Calculated properties

Calculations on a C atom (in C5H5Mg; bonded to H, 2 C and Mg; one of 3 alike) of the adsorbed product of the step N-H* + MgCp2 → N-Mg(C5H5)* + CpH on NH2/H-terminated AlN(10-10) (one NH2 on each top-layer Al, one H on each top-layer N) (adsorbed at a surface density of 1.08 × 10¹⁴ per cm²) with HSE06 ΔSCF on r²SCAN+rVV10 geometries (remark: not checked against measurements; the product may have lower forms) yield a ΔBE(C 1s) vs. C bonded to H, 2 C and Mg in MgCp2(g) of -1.44 eV. Calculations on a C atom (bonded to H, 2 C and Ru, and to Cu of the surface) of intact adsorbed Ru(EtCp)2 on pristine Cu(100) (adsorbed at a surface density of 0.99 × 10¹⁴ per cm²) with RPBE ΔSCF on r²SCAN+rVV10 geometries (remark: not checked against measurements; partly dissociated, with a bond stretched by over 18%) yield a ΔEB(C 1s) after adding the work function Φ of the adsorbate-free surface, relative to C bound to H, 2 C and Ru in gaseous (EtCp)2Ru (1.43, 1.43 and 2.18 Å from its non-H neighbors) of -1.03 eV. With HSE06 ΔSCF on r²SCAN+rVV10 geometries, we obtain for a C atom (bonded to 3 C and Ru; one of 2 alike) of intact adsorbed Ru(EtCp)2 on bare Cu2O(111) surface (adsorbed at a surface density of 0.81 × 10¹⁴ per cm²) (remark: not checked against measurements; another termination may be more stable; the surface is metastable, as it has a lower form; less sure, as electrons probably drifted into a level that the hole pulls down) a core-level C 1s binding-energy shift (relative to C bonded to 3 C and Ru in gaseous Ru(EtCp)2) of 0.33 eV. With PBEsol ΔSCF on r²SCAN+rVV10 geometries, we obtain for a C atom (bonded to H, 2 C and Ru; one of 7 alike) of intact adsorbed Ru(EtCp)2 on amorphous HfO2 bearing 6.7 fluorine atoms per square nanometer (adsorbed at a surface density of 0.84 × 10¹⁴ per cm²) (remark: not checked against measurements; one small patch, and a learned potential made the glass; the surface is metastable, as it has a lower form) a core-level C 1s binding-energy shift (relative to C bonded to H, 2 C and Ru in gaseous Ru(EtCp)2, a mean over 7 such atoms) of 0.17 eV.